Calculated properties

Compound; Functional; Result
CdSiAs2 (101) on top of MgO (100); r²SCAN+rVV10; "work of separation 0.28 J/m²; shortest distance across 2.45 Å; interface dipole 0.71 eV"
ErSi/Si (001) interface, with Se segregated at the interface; r²SCAN; interface energy 0.67 J/m²
MgV2O6 (001) on top of Si (110); r²SCAN+rVV10; "work of separation 0.80 J/m²; shortest distance across 1.73 Å; interface dipole -0.24 eV"
HoTl (111) on top of Ge (111); r²SCAN+rVV10; "shortest distance across 2.78 Å; interface dipole -1.52 eV"